Calculated properties

According to r²SCAN+U, KInPuCl5 (#2) has a closest Pu–Cl contact distance of 2.69 Å, a closest In–Cl contact distance of 2.94 Å and a closest K–Cl contact distance of 3.12 Å. At the r2SCAN level, BaAgZnGe2 (#119) shows a smallest germanium–germanium separation d_min of 2.57 Å, a closest Ag–Ge contact distance of 2.68 Å, a closest Zn–Ge contact distance of 2.68 Å and a closest Ba–Ge contact distance of 3.46 Å. At the r²SCAN+rVV10 level, LaYScTe3 (P21/m) shows a closest Sc–Te contact distance of 2.89 Å, a closest Y–Te contact distance of 3.07 Å and a closest La–Te contact distance of 3.26 Å. At the r²SCAN+rVV10 level, C15H17ClO (#4) shows a closest C–H contact distance of 1.08 Å, a closest C–O contact distance of 1.23 Å, a smallest carbon–carbon separation d_min of 1.35 Å and a closest C–Cl contact distance of 1.74 Å. According to r2SCAN, Y4Cu2AuZn (#166) has a closest Y–Cu contact distance of 2.94 Å, a closest Y–Au contact distance of 3.05 Å and a closest Y–Zn contact distance of 3.05 Å. According to r2SCAN, Nb5Mn3 (#123) has a closest Nb–Mn contact distance of 2.65 Å. At the r2SCAN level, Ba2CuAu3 (#69) shows a closest Cu–Au contact distance of 2.58 Å and a closest Ba–Au contact distance of 3.42 Å. At the r2SCAN level, BaLuIO6 (P312) shows a closest I–O contact distance of 1.89 Å, a closest Lu–O contact distance of 2.21 Å and a closest Ba–O contact distance of 2.72 Å. At the r²SCAN+rVV10 level, K2Na3I5 (#12) shows a closest Na–I contact distance of 3.04 Å and a closest K–I contact distance of 3.54 Å. At the r²SCAN+rVV10 level, Na4HgBr4 (#87) shows a closest Na–Br contact distance of 2.86 Å and a closest Na–Hg contact distance of 3.44 Å. According to r2SCAN, Ca4AuBi (#11) has a closest Ca–Au contact distance of 2.93 Å and a closest Ca–Bi contact distance of 3.26 Å. According to r2SCAN, CaSbO2At (#63) has a closest Sb–O contact distance of 2.12 Å, a closest Ca–O contact distance of 2.38 Å and a closest Ca–At contact distance of 3.46 Å.